Q: What does PBE0-D3(BJ) give for the gas-phase reaction Ir(MeCp)(chd) → Ir(chd) + MeCp (chd: 1,3-cyclohexadiene)?
A: The shortest Ir-C distance to the leaving ligand in the reactant is 2.173 Å, the longest Ir-C distance to the leaving ligand in the reactant is 2.252 Å, the total Wiberg-Mayer bond order to the leaving ligand is 1.39, the Bader charge on the leaving ligand in the reactant is -0.23 e and the electronic dissociation energy to unrelaxed fragments is 576 kJ/mol.

Task: estimate the PBE0-D3(BJ) result for the gas-phase reaction Ir(MeCp)(C2H4)2 → Ir(MeCp)(C2H4) + C2H4.
Answer: shortest Ir-C distance to the leaving ligand in the reactant 2.100 Å, longest Ir-C distance to the leaving ligand in the reactant 2.106 Å, total Wiberg-Mayer bond order to the leaving ligand 1.17, Bader charge on the leaving ligand in the reactant -0.21 e and electronic dissociation energy to unrelaxed fragments 346 kJ/mol